[r2SCAN+D3(BJ)] YLuTa2S8 (No. 10), 2/2 superlattice: V/N = 22.6 Å³/atom
[r2SCAN meta-GGA] ordered Sr0.5Ca0.5NiSnGe2 (No. 39), 2/2 superlattice: V/N = 20.5 Å³/atom